Simulation summary

[r2SCAN+rVV10 shifted to the HSE06 gap] Cs2Ga6Ge3Te14 in P-3m1: index of refraction at 589 nm for light polarized perpendicular to the c-axis = 3.45, refractive index for 589 nm light polarised parallel to the c-axis = 3.29
[r2SCAN] CoAsS in Pmn2_1: rate of change of the band gap with pressure = -0.3 meV/GPa, calculated band gap volume deformation potential = 0.04 eV, calculated logarithmic volume derivative of the minimum direct bandgap = -0.19 eV, inverse volume compressibility = 141 GPa
[r2SCAN+rVV10] C32H32N2O4S4 in P-1: 2p-projected electron count per C site in the occupied bands = 2.7, mean energy of the filled carbon 2p states measured from the valence band edge = -5.24 eV, 1s-projected electron count per H site in the occupied bands = 0.7, mean energy of the filled hydrogen 1s states measured from the valence band edge = -5.33 eV, 2p-projected electron count per O site in the occupied bands = 4.6, mean energy of the filled oxygen 2p states measured from the valence band edge = -4.16 eV
[r2SCAN] yttrium ruthenium zinc carbide (Y2RuZnC) in P4/mmm: compression modulus = 117 GPa
[r2SCAN+rVV10] AgSbCl6 in C2/m: Ag-site Vzz = 9.01 ×10²¹ V/m², electric field gradient asymmetry η at the silver nucleus = 0.33, Sb-site Vzz = -2.73 ×10²¹ V/m², electric field gradient asymmetry η at the antimony nucleus = 0.55, magnitude of CQ(Sb) = 35.9 MHz, max. NQR freq. (Sb) = 10.2 MHz
[r2SCAN+U] gadolinium neptunium oxide (Gd6NpO12) in R-3: spin splitting between the valence band edges = 0.00 eV, onset of opposite-spin states above the bottom of the conduction band = 0.12 eV
[r2SCAN] Rb3(O2)2F in Immm: heat of formation = -1.39 eV per atom
[r2SCAN+rVV10] C6H6AgNO3S in P2_1/c: Ag-site Vzz = -11.3 ×10²¹ V/m², electric field gradient asymmetry η at the silver nucleus = 0.23, N-site Vzz = -5.52 ×10²¹ V/m², electric field gradient asymmetry η at the nitrogen nucleus = 0.56, magnitude of CQ(N) = 2.73 MHz, max. NQR freq. (N) = 2.42 MHz
[r2SCAN] Sc2GaAs in Cmcm: volume per atom = 20.4 Å3/atom
[r2SCAN] calcium rhodium silicide (CaRhSi2) in Pnma: bare Drude plasma energy = 3.31 eV, minimum principal-axis bare plasma energy ħω_p,min = 2.25 eV, lowest plasmon excitation energy = 16.41 eV, plasmonic quality factor −ε1/ε2 at 633 nm = 0.26, solar energy absorption of an opaque layer = 44 %, luminous transmittance of a 10 nm thick film = 30 %
[r2SCAN] CaCu2Si8O20 in P-42_1c: volume per atom = 12.8 Å3/atom
[r2SCAN] ordered LaPd2In0.5Ga1.5 in P-4m2: Ga 4p PDOS at EF (states/eV/Ga atom) = 0.71
[r2SCAN] intermetallic ZrTi2Co in Cmcm: Zr 4d PDOS at EF (states/eV/Zr atom) = 0.95, Ti 3d PDOS at EF (states/eV/Ti atom) = 0.79, Co 3d PDOS at EF (states/eV/Co atom) = 0.46
[r2SCAN] strontium iridium palladium germanide (Sr2IrPd3Ge4) in P-4m2: volume per atom = 19.4 Å3/atom
[r2SCAN] YIr2GaB in Cmcm, 193Ir Mössbauer spectrum: Ir isomer shift δ (vs. Ir metal) = 0.46 mm/s
[r2SCAN+U] Rb2CoO3 in Cmce: modulus of elasticity in shear = 17.5 GPa, E = 45.3 GPa, lateral contraction ratio ν = 0.29, D_calc = 4.06 g/cm³, inverse volume compressibility = 36.0 GPa, universal elastic anisotropy index = 1.1
[r2SCAN+rVV10] MgH4S2Cl2 in C2/m: electron band mass = 0.40 m₀
[HSE06] gallium vanadium oxide (Ga4V2O9) in P-3c1: size of the largest magnetic moment inside any vanadium atomic sphere = 1.53 μ_B
[r2SCAN] intermetallic CaRhAl4 in Pmma: worst-axis ρ0λ = 29.6 ×10⁻¹⁶ Ω m²
[r2SCAN with spin–orbit coupling] rubidium lead mercury telluride (Rb2PbHg2Te4) in C2/m: hole-band spin splitting = 0.00 meV, k-linear spin-splitting coefficient of the valence band = 0.00 eV Å, spin splitting ΔCB = 0.00 meV, CB spin-splitting coefficient α = 0.00 eV Å
[r2SCAN] scandium aluminum germanide (Sc2AlGe2) in Immm: small-sphere absorption in water over the 400–700 nm range = 13 μm²/μm³, small-sphere absorption in water over the 700–1350 nm range = 4.8 μm²/μm³
[r2SCAN] intermetallic Fe5Co2 in P-1: average net Bader charge per Fe atom = 0.07 e, average net Bader charge per Co atom = -0.16 e
[r2SCAN+rVV10] potassium zinc arsenide (KZnAs) in P-6m2: electron band mass = 0.10 m₀
[r2SCAN] CaAu2Al5 in Immm: electronic density of states N(EF) with SO coupling = 0.29 per eV per atom